{"formula": "LaCuZnGe2", "sg": "I-4m2", "xc": "HSE", "energy of formation [eV per atom]": -0.58}
{"formula": "intermetallic Rh4NiPtAl6", "sg": "C2/m", "xc": "SOGGA11", "energy of formation [eV per atom]": -1.00}
{"formula": "Ag2HgGeS4", "sg": "I-42m", "xc": "HSE", "energy of formation [eV per atom]": -0.30}
{"formula": "TiMo2Se2Te4", "sg": "P-6m2", "xc": "rev-vdW-DF2", "energy of formation [eV per atom]": -0.50}
{"formula": "iron titanium silicide FeTi2Si2", "sg": "P4/mbm", "xc": "PET-OMat-S (machine-learned potential)", "energy of formation [eV per atom]": -0.70}
{"formula": "VIr4Pd3", "sg": "I4/mmm", "xc": "HSE", "energy of formation [eV per atom]": -0.12}
{"formula": "intermetallic Sr6ZnGa", "sg": "Cmmm", "xc": "HSE", "remark": "doubtful: it includes the strain energy of another functional's geometry", "energy of formation [eV per atom]": -0.14}
{"formula": "delafossite AgScO2", "xc": "GGA-PBEsol", "energy of formation [eV per atom]": -2.33}
{"formula": "Ti2Sn2S7Se", "sg": "P3m1", "xc": "rVV10", "energy of formation [eV per atom]": -0.90}
{"formula": "intermetallic Ni2Pd4Cu3In3", "sg": "P3m1", "xc": "PET-OMat-S (machine-learned potential)", "energy of formation [eV per atom]": -0.20}
{"formula": "intermetallic CaLi", "sg": "Pm-3m", "xc": "mBEEF", "energy of formation [eV per atom]": 0.00}
{"formula": "lead mercury telluride PbHgTe2", "sg": "P4/mmm", "xc": "vdW-DF2", "energy of formation [eV per atom]": 0.00}
{"formula": "NaSbTe2", "sg": "Amm2", "case": "P1 order with 50% unlike pairs", "xc": "GGA-PBEsol", "energy of formation [eV per atom]": -0.43}
{"formula": "intermetallic MgY2Ag", "sg": "P4mm", "xc": "r²SCAN", "energy of formation [eV per atom]": -0.12}
{"formula": "CsSnI2Br perovskite", "sg": "P4/mmm", "xc": "r²SCAN", "energy of formation [eV per atom]": -1.28}
{"formula": "intermetallic GdPdAl", "sg": "P-62m", "xc": "MACE-MPA-0 (machine-learned potential)", "energy of formation [eV per atom]": -0.85}